{"compound": "Sc3BiN2", "space_group": "P63/mmc", "method": "GGA-PBEsol", "cell volume per atom [Å3/atom]": 15.2}
{"compound": "BaNaAlF₆", "space_group": "P312, #149", "system": "at 1.5 GPa", "method": "evGW0@r²SCAN", "computed E_g [eV]": 11.42}
{"compound": "C8H16N2O8S2", "space_group": "P-1", "system": "at 4 GPa", "method": "r²SCAN+D3(BJ)", "min. optical phonon freq. at Γ (imag. as negative) [1/cm]": 54.59}
{"compound": "BaSrIrMg", "space_group": "R3m", "system": "+2.4% biaxial strain in the (0001) plane, other dimensions held", "method": "GGA-PBEsol", "density of states within about 0.2 eV of the Fermi energy [states/eV per atom]": 0.744, "E_strained − E_unstrained [meV per atom]": 10.49, "average in-plane stress (tensile positive) [GPa]": 1.920}
{"compound": "Fe₃Sn₂", "space_group": "R-3m, #166", "system": "+1.5% biaxial strain in the (0001) plane", "method": "mBEEF", "computed E_g [eV]": 0.00}
{"compound": "C₇H₁₁NO₅", "space_group": "P-1, #2", "system": "+1% uniaxial strain along [010]", "method": "r²SCAN+D3(BJ)", "longest C bond length in the first coordination shell [Å]": 1.400, "mean strain normal to the load axis [%]": -0.260}
{"compound": "SrAg₄Zn", "space_group": "P-6m2, #187", "system": "+1% biaxial strain in the (0001) plane", "method": "HISS", "remark": "doubtful", "density of states within about 0.2 eV of the Fermi energy [states/eV per atom]": 0.384}
{"compound": "Ba₃SiS₄O", "space_group": "R3m, #160", "method": "HSE", "cell volume per atom [Å3/atom]": 28.0}
{"compound": "perovskite MgGeO₃", "space_group": "Pnma, #62", "method": "GGA-PBEsol", "ΔH_f [eV atom⁻¹]": -2.18, "experiment": "MgGeO3 (phase not stated): formation enthalpy -1208.3 kJ/mol, or -2.5046 eV/atom (298 K)"}
{"compound": "Na₃InCl₆", "space_group": "R3, #146", "method": "HSE", "computed E_g (direct) [eV]": 5.143}
{"compound": "C₄H₂₀B₄Cl₂N₂O₆", "space_group": "P-1, #2", "method": "GW (G₀W₀@r²SCAN)", "computed E_g (direct) [eV]": 7.210}
{"compound": "AlGaS2Se", "space_group": "Cmc21", "system": "+1.6% biaxial strain in the (010) plane", "method": "r²SCAN+D3(BJ)", "hole conductivity effective mass (directional harmonic mean) [m₀]": 0.684, "E_strained − E_unstrained [meV per atom]": 5.331, "average in-plane stress (tensile positive) [GPa]": 2.637}